Calculated properties

4H-SiC [P63mc], Cl on C's site next to N on C's site, 4H polytype, charge +1, spin 1/2, on the hexagonal site of C and the hexagonal site of C, about C1 symmetry, nucleus: Si with 3 C at 1.83 Å, 1 Cl at 2.43 Å and 2 Si at 2.64 Å, with the most spin | HSE06 (remark: the isotropic part lacks core polarization) | principal ²⁹Si hyperfine value (smallest in size) -48.8 MHz | principal ²⁹Si hyperfine value (middle in size) -48.8 MHz | principal ²⁹Si hyperfine value (largest in size) -181 MHz